Computed values

formula, system, theory, remark, adsorbate binding energy E_b (more negative = stronger binding) [eV]
"O₃ on hydroxylated rutile SnO₂(110) (4.7 terminal OH, 4.7 bridging OH per nm²)", "coverage 0.78 per nm², intact", ωB97M-V//r2SCAN+rVV10, not checked against measurements; depends on the slab's thickness, -0.24